First-principles data

Re substituting for Mo in Nb3Mo3AgAl (R3) (8.33% Re) was studied in DFT-HSE06, where its N(E) within ~0.4 eV of EF equals 0.735 states/eV per atom.
Within DFT-r2SCAN, Ni2Pt5Si (Pbam) is found to have a N(E) within ~0.4 eV of EF of 0.711 states/eV per atom, a near-EF spin polarization of -44.78 % and a largest on-site spin moment of 0.989 μB.
The (10-10) facet of AlHf2Ni4Zn (P-3m1) (thickness t = 3.5 Å) was studied in DFT-r2SCAN, where its E_surf equals 2.7 J/m^2.
Within DFT-PBEsol, the (110) facet of AgAuGaSc (F-43m) (thickness t = 4.6 Å) is found to have a work function of 4.1 eV.